First-principles data

rev-vdW-DF2//r²SCAN+rVV10 run on platinum (111) surface, bare before adsorption, with 5.0 × 10¹⁴ H atoms/cm² adsorbed, reaction 1/2 H2(g) → H(surface), lateral cell area of 0.80 nm² (remark: r2SCAN+rVV10 missed its lab check; r2SCAN+rVV10's magnetism here may be an artefact) finished: mean reaction energy (from zero up to this coverage) = -0.46 eV, mean reaction energy (from 3.7 per nm² up to this coverage) = -0.41 eV